Simulation summary

r2SCAN on r2SCAN+rVV10 geometries predicts that a surface Ni atom (bonded to 5 Si, and to 2 Si of the adsorbate; 0.3 Å above the adsorbate-free surface's top heavy atom) beside intact adsorbed Si2H6 on bare (010) surface of NiSi (space group Pnma, b < a and b < c) (coverage 0.89 × 10¹⁴ cm⁻²) (remark: the thin slab distorts; the surface is metastable, as it has a lower form; at best metastable, as a reacted form is lower) has a Bader charge on Ni in the ground state of -0.39 e and a Bader charge of Ni with the core hole (hole charge included) of 0.01 e.